Simulation summary

## Sn2Hf2CaLi [P-4m2]
DFT (PBE) results
net magnetic moment μ: 0.00 μB per atom